r2SCAN-D4//ωB97X-D3(BJ) run on the gas-phase ligand exchange SiHCl3 + Al(C2H5)3 → SiHCl2CH2CH3 + Al(C2H5)2Cl (remark: not checked against measurements) finished: reaction enthalpy ΔH_r (298 K) = -104.6 kJ mol⁻¹
r2SCAN-D4//PBE0-D3(BJ) run on gas-phase reaction AlCl2(StBu) → AlCl2(SH) + Me2C=CH2 (remark: not checked against measurements) finished: ΔrH(298 K) = 70.2 kJ mol⁻¹